crystal  case  method  remark  lower limit of log10 of the uptake rate on H-terminated Si(110) over that on SiO2 (150 °C)  lower limit of log10 of the uptake rate on H-terminated Si(110) over that on SiO2 (250 °C)  lower limit of log10 of the uptake rate on H-terminated Si(110) over that on SiO2 (350 °C)  upper limit of log10 of the uptake rate on H-terminated Si(110) over that on SiO2 (150 °C)  upper limit of log10 of the uptake rate on H-terminated Si(110) over that on SiO2 (250 °C)  upper limit of log10 of the uptake rate on H-terminated Si(110) over that on SiO2 (350 °C)
Si(110), with one H on each top Si atom versus amorphous SiO2 with 4.1 OH per nm²  initial uptake of RuO4 with no inhibitor, precursor at 10 Pa  transition-state theory on rev-vdW-DF2//r2SCAN+rVV10 (no better than guessing on published processes)  this method missed its lab check on sticking probabilities; first steps on ideal surfaces, not a film's selectivity; one patch of a glass that a learned potential made; the limits are for a further step that takes 1 s or no time; the slab has a lower form; this approach missed its lab check on selectivity; uptake on H-terminated Si(110) may be too low  10.7  8.9  7.7  23.2  21.3  20.0